First-principles data

SiC in P6_3mc, hexagonal, O interstitial at the Si core of the vacancy-type Frank partial, polytype 4H, Burgers vector b = 1/4[0001], line sense ⟨11-20⟩, fault lying in (0001), best core structure located, defects 12.3 Å apart along the core
functional: DFT (r2SCAN)
dNN(O), bulk, q = 0: 1.41 Å
Löwdin partial charge of O in the bulk for the 0 charge state: -0.57 e
defect-induced volume change upon relaxation in the bulk, charge 0: 10.0 Å^3